First-principles data

According to RPBE, a sheet of orthorhombic arsenic nitride (space group No. 36) (layer count 1) has a VBM depth below vacuum of 5.00 eV.

At the SCAN level, Ga substituting for Ge (site 2 of 2) in Pt3PdGe2Si2 (space group Pm) (12.5% Ga) shows a DOS near EF (about ±0.4 eV) of 0.239 states/eV per atom.

According to r²SCAN, Ge at the Si position in tetragonal LiRh2Si2 (space group No. 127) (site fraction 1/12) has a lattice parameter a of 7.005 Å, a c-axis length of 2.745 Å, an average of the 11 shortest interatomic distances from the doping site of 2.625 Å and a lattice volume change on a per-atom basis of 0.736 %.

According to DFT-LDA, Ge at the As position (site 2 of 3) in monoclinic AlAs3Ga4P2 (space group No. 8) (site fraction 1/9) has a lattice parameter a of 6.782 Å, a unit cell dimension b of 3.918 Å, a c-axis length of 16.12 Å, an average of the 4 shortest interatomic distances from the doping site of 2.382 Å and a lattice volume change on a per-atom basis of 0.054 %.

According to PET-OMat-S (machine-learned potential), Mo at the Ta position in hexagonal tantalum phosphide (space group No. 187) (-1.2% (0001) epitaxial strain, dopant fraction 1/18) has an energy of substitution of 0.68 eV.

At the r²SCAN level, a (010) slab of orthorhombic B4ThW (space group No. 65) (d_slab = 9.6 Å) shows an average nearest-neighbor distance of 2.043 Å, a film thickness measured between the outermost atomic centers of 8.684 Å and a min. internuclear distance of 1.777 Å.

At the PET-OMat-S (machine-learned potential) level, monoclinic GaHg2In3Se8 (space group No. 5) shows a Hill-averaged shear modulus GH of 14.17 GPa, a VRH Young's modulus of 35.85 GPa, a frequency of the highest optical mode at Γ in the computed cell of 229.7 cm-1, an alloy formation enthalpy from the I-4 parent compounds HgIn2Se4 and HgGa2Se4 of 1.764 meV atom⁻¹, a ν_VRH of 0.266 and a longitudinal wave speed cL in a polycrystal of 2.781 km s⁻¹.

At the HSE06@PBE level, a (10-10) film of aluminum nitride (~8 Å thick, outermost Al replaced by In) shows a calculated electronic band gap of 1.57 eV.

According to r²SCAN, monoclinic CoCuN4Sr4 (space group No. 12) (remark: doubtful) has a ΔEf of -0.63 eV per atom.

At the GGA-PBEsol level, a (11-20) slab of delafossite CoO2Pt (d_slab = 8.4 Å) shows an average nearest-neighbor distance of 1.889 Å, a film thickness measured between the outermost atomic centers of 6.996 Å and a min. internuclear distance of 1.837 Å.

According to GGA-PBEsol, a (010) slab of monoclinic AgCo2Cu (space group No. 8) (d_slab = 5.2 Å) has a γ_surf of 1.87 J/m2.

According to GGA-PBEsol, a (010) slab of orthorhombic Co2MoSi2Ti (space group No. 26) (d_slab = 6.9 Å) has an average nearest-neighbor distance of 2.344 Å, a film thickness measured between the outermost atomic centers of 5.508 Å and a min. internuclear distance of 2.244 Å.

According to GGA-PBE, the (11-20) surface of KCaCO3F (space group P-6m2) (12.9 Å film) has a γ_surf of 0.42 J/m2.

At the GGA-PBEsol level, Y at the Ca position in anhydrite II (calcium sulfate) (site fraction 1/8) shows a net magnetic moment of the simulation cell (spin only) of 0.926 μB and a highest spin moment of any atom of 0.311 μB.

According to optB88-vdW, a (010) slab of monoclinic AgGaSeTe (space group No. 8) (d_slab = 7.9 Å) (remark: doubtful: the cells may differ in a second way, such as a distortion that only some of them made, so their differences needn't come from the stated change) has a work function of 4.43 eV.

At the PBE+D3(BJ) level, trigonal ordered InSe0.5S0.5 (space group No. 164) shows a lattice parameter a of 3.953 Å, a c-axis length of 16.42 Å, a theoretical density of 5.094 g/cm3, an average nearest-neighbor distance of 2.595 Å and an average interlayer spacing of 8.208 Å.

According to PET-OMat-S (machine-learned potential), orthorhombic GeSi4Sn (space group No. 44) (remark: without LO-TO splitting) has a maximum zone-center phonon frequency (no LO-TO splitting) of 451 cm-1.

At the GGA-PBE level, a (001) slab of orthorhombic Ge6V2W (space group No. 21) (d_slab = 6.6 Å) shows a DOS near EF (about ±0.2 eV) of 1.200 states/eV per atom.

According to r²SCAN, a neutral Mo vacancy (site 5 of 5) in orthorhombic ordered W0.125Mo0.875N (space group No. 25) (32-atom simulation cell) has a DOS near EF (about ±0.4 eV) of 0.371 states/eV per atom.

At the r²SCAN level, a (110) slab of cubic sodium bismuthide (d_slab = 8.1 Å) shows a γ_surf of 0.43 J/m2.

At the GGA-PBE level, the (010) surface of WTa3O8 (space group Cmmm) (10.6 Å film) shows a γ_surf of 1.27 J/m2.

According to GGA-PBEsol, tetragonal As4Cd2GeSi (space group No. 82) has a shear sound speed (polycrystalline) of 2.404 km s⁻¹ and an elastic-constant Debye temperature TD of 275.7 K.

According to GGA-PBEsol, monoclinic Lu2NbO8Ta (space group No. 3) has a me* of 3.96 mₑ.

At the PET-OMAD-S+D3(BJ) (machine-learned potential) level, WMoS2Se2 (space group Pm) shows a volume per atom of 17.7 Å³/atom.

At the GGA-PBE level, monoclinic GeNa2O4Zn (space group No. 12) shows a lattice parameter a of 10.90 Å, a unit cell dimension b of 3.029 Å, a c-axis length of 5.326 Å, a theoretical density of 4.764 g/cm3, an average nearest-neighbor distance of 2.073 Å and an average distance from Ge to its 6 nearest neighbors of 1.980 Å.

At the PBE+D3(BJ) level, a sheet of rhombohedral Sb2SeTe2 (space group No. 160) (N = 2 layers) (remark: doubtful) shows a VBM depth below vacuum of 4.41 eV.

At the GGA-PBE level, Sc2In2AlN5 (space group Imm2) shows a ΔEf of -0.76 eV per atom.

According to GGA-PBEsol, a (311) slab of cubic nickel (space group No. 225) (d_slab = 9.4 Å) has an average nearest-neighbor distance of 2.392 Å, a film thickness measured between the outermost atomic centers of 8.112 Å and a min. internuclear distance of 2.366 Å.

At the GGA-PBE level, a neutral Mo antisite on the W site (site 1 of 2) in trigonal MoN4TaW2 (space group No. 156) (32-atom cell, chemical potentials of the pure elements) shows a defect formation energy of -0.26 eV.

At the GGA-PBEsol level, a (111) slab of cubic Mo3Ni (space group No. 221) (d_slab = 8.8 Å) shows a work function of 4.90 eV.

At the PBE+D3(BJ) level, orthorhombic MoReS4 (space group No. 51) shows a lattice parameter a of 12.06 Å, a unit cell dimension b of 3.110 Å and a c-axis length of 5.445 Å.

At the GGA-PBE level, the (100) surface of Sc4O3Se2S (space group C2) (4.4 Å film) shows an average nearest-neighbor distance of 2.170 Å, a film thickness measured between the outermost atomic centers of 3.676 Å and a min. internuclear distance of 1.937 Å.